Computed values

- orthorhombic perovskite lanthanum scandium oxide: SevenNet-0 (machine-learned potential) energy relative to the I4/mcm structure -60.67 meV/atom